First-principles data

compound, case, theory, remark, result
CH3C* → CH2C* + H* on the Si-terminated NiSi2(111) surface, -, RPBE//rev-vdW-DF2, not checked against measurements, ΔE_rxn (species adsorbed separately) 0.06 eV
the reaction NH2NH* → NH2* + NH* on Cu(111), -, RPBE//rev-vdW-DF2, not checked against measurements, ΔE_rxn (species adsorbed separately) -0.55 eV
"NH_ads → H_ads + N_ads on CoAl(110), Al/Co-terminated", -, RPBE//rev-vdW-DF2, not checked against measurements, ΔE_rxn (species adsorbed separately) -0.02 eV
clean (0001) facet of Co, "reaction MoO2Br2 → MoOBr2* + O*, 0.84 nm² cell", optB88-vdW//r2SCAN+rVV10, not checked against measurements, "reaction energy from the separated reactants to the adsorbed products, with the surface annealed -2.06 eV"
fragmentation of adsorbed SiHCH3 into CH3 and SiH adspecies on Si-terminated CoSi2(111), -, RPBE//rev-vdW-DF2, not checked against measurements, ΔE_rxn (species adsorbed separately) 0.01 eV
dissociation step *CH2CO → *CH2 + *CO on the (111) facet of Pt, -, r2SCAN+rVV10//rev-vdW-DF2, not checked against measurements, ΔE_rxn (species adsorbed separately) -0.57 eV
the reaction CH3CH2CH2CH2* → CH3CH2CHCH2* + H* on Ru(10-15), -, r2SCAN+rVV10//rev-vdW-DF2, not checked against measurements, ΔE_rxn (species adsorbed separately) -0.74 eV
decomposition of chemisorbed OH into hydrogen and oxygen adatoms on Rh(111) pre-covered with 9.9 oxygen atoms per nm², 1.01 nm² cell, rev-vdW-DF2, "not checked against measurements; the layer rearranges into a higher form than its reference, and a lower one may exist; the search may have missed a lower arrangement of the layer; the products may have a lower form, or attract", ΔE_rxn (species adsorbed separately) 0.74 eV
reaction Ir(EtCp)(cod)* → Ir(cyclo[CH2CH2CHCHCH2CHCHCH])(EtCp)* + H* on Al/Ir-terminated IrAl(110), "cod: 1,5-cyclooctadiene", optB88-vdW//rev-vdW-DF2, this method puts whole depositions too far uphill, ΔE_rxn (species adsorbed separately) -1.13 eV
bare W(110), "reaction Hf(NMe2)4 → Hf(NMe2)3* + NMe2* (Hf(NMe2)4 = tetrakis(dimethylamido)hafnium) at a full inhibitor layer of (dimethylamino)trimethylsilane (bound by SiMe3(NMe2) → SiC5H14N* + ½ H2; 2.0 per nm²), 1.48 nm² cell", rev-vdW-DF2//r2SCAN+rVV10, "not checked against measurements; other bonds change too; the inhibitors move aside, over an unknown barrier", energy of the adsorbed products relative to the separated reactants 1.13 eV
Ta(NH)Cl2* → Ta(NH)Cl* + Cl* on the N-terminated ε-TaN(10-11) surface, -, RPBE//rev-vdW-DF2, this method puts whole depositions too far uphill, ΔE_rxn (species adsorbed separately) -0.25 eV
Langmuir–Hinshelwood reaction between Al(CH3CH(CH2)CH3)2* and TiCl4* giving Al(CH3CH(CH2)CH3)2Cl* and TiCl3* on an Al-terminated γ-TiAl(110) slab, -, r2SCAN+rVV10//rev-vdW-DF2, this method puts whole depositions too far uphill; the energy of spin polarization is rev-vdW-DF2's; the slab's lower magnetic state isn't used, ΔE_rxn (species adsorbed separately) 0.36 eV
otherwise clean GaN(10-10) surface, "reaction CH3* + H* → CH2* + H2(g) (elimination from an adsorbed fragment; the group's H leaves with the other site's H) at two bonded surface atoms (Ga-CH3 and N-H), 1.32 nm² cell", HSE06-D3(BJ)//r2SCAN+rVV10, not checked against measurements; other bonds change too, "reaction energy with products at infinite separation 2.84 eV; ΔE(ads. products), pre-desorption reaction energy 2.76 eV; desorption energy of the volatile product 0.09 eV"
PtCl2(CO)2_ads + SiCl3_ads → PtCl(CO)2_ads + SiCl4_ads over PtSi(011) with Si termination (cell axes b < a < c), -, rev-vdW-DF2, this method puts whole depositions too far uphill; a pose with a barely broken bond is lower; a bond is so stretched that an adsorbate may be little more than its pieces, ΔE_rxn (species adsorbed separately) 0.24 eV
Al(111) with 0.9 H per nm² on its terrace, "etch step *AlH + *H → AlH2(g) (the Al is an adatom, and takes H from the terrace), 1.10 nm² cell", RPBE//r2SCAN+rVV10, not checked against measurements; the initial surface has a lower form; the open-shell product is less sure, ΔE_rxn (to separated products) 1.30 eV
otherwise H-terminated 1 ML Ge on Si(001)-(2×1), "reaction GeH2* → Ge* + H2(g) (elimination from an adsorbed fragment; the group's H leaves with one of its own H atoms) bridging the two atoms of one dimer (Ge and Ge), 2.36 nm² cell", RPBE//r2SCAN+rVV10, not checked against measurements, reaction energy with products at infinite separation 0.33 eV
the reaction NH2* + O* → NH* + OH* on Co/Si-terminated CoSi(100), -, RPBE//rev-vdW-DF2, not checked against measurements, ΔE_rxn (species adsorbed separately) 0.42 eV
amorphous Si3N4 with 4.3×10¹⁴ cm⁻² NH2 and 4.3×10¹⁴ cm⁻² NH, "reaction [C2H3O2]* + Ru(dmbd)(CO)3 → [C2H3O2]Ru(dmbd)(CO)2* + CO (Ru(dmbd)(CO)3 = tricarbonyl(2,3-dimethylbutadiene)ruthenium) at a full inhibitor layer of acetic acid (bound by AcOH + NH2* → C2H3O2* + NH3; 4.3 per nm²), less one molecule per cell,, 1.16 nm² cell", HSE06-D3(BJ)//r2SCAN+rVV10, not checked against measurements; its edge-sharing tetrahedra may be unusually reactive; one patch of a glass that a learned potential made; the slab has a lower form, energy of the adsorbed products relative to the separated reactants 0.70 eV; overall energy change of reaction from isolated reactants to isolated products 0.97 eV
HCOOH* dissociation to HCOO* + H* on O/Mo(110) with 6.2 O atoms/nm², 1.12 nm² cell, RPBE//rev-vdW-DF2, "not checked against measurements; the layer rearranges into a higher form than its reference, and a lower one may exist", ΔE_rxn (species adsorbed separately) -1.14 eV
Ti(CH3CH(CH3)O)* → Ti* + CH3CH(CH3)O* over the N/Ti-terminated TiN (100) surface, -, optB88-vdW//rev-vdW-DF2, this method puts whole depositions too far uphill, ΔE_rxn (species adsorbed separately) 1.17 eV
"loss of one O atom from adsorbed MoO2Cl2 to the surface, forming MoOCl2* and O*, on Si-terminated MoSi2(112) in the tetragonal phase", -, optB88-vdW//rev-vdW-DF2, this method puts whole depositions too far uphill, ΔE_rxn (species adsorbed separately) -0.37 eV
surface step CHCHCHCHC* + O* → CCHCHCHC* + OH* on the (211) face of iridium, -, r2SCAN+rVV10//rev-vdW-DF2, not checked against measurements, ΔE_rxn (species adsorbed separately) -0.02 eV
amorphous HfO2 with 6.7 OH per nm², "reaction O-[C3H7Cl2Si]* + Hf(NMe2)4 → O-Hf(NMe2)3* + [C3H7Cl2Si]NMe2* (Hf(NMe2)4 = tetrakis(dimethylamido)hafnium) at a full inhibitor layer of trichloro(propyl)silane (bound by Si(nPr)Cl3 + H* → SiC3H7Cl2* + HCl; 2.5 per nm²), less one molecule per cell,, 1.19 nm² cell", HSE06-D3(BJ)//r2SCAN+rVV10, not checked against measurements; one patch of a glass that a learned potential made, energy of the adsorbed products relative to the separated reactants -1.10 eV
the reaction MoO2(NH)* → MoO2N* + H* on Mo/N-terminated β-Mo2N(001), -, optB88-vdW//rev-vdW-DF2, this method puts whole depositions too far uphill, ΔE_rxn (species adsorbed separately) 0.05 eV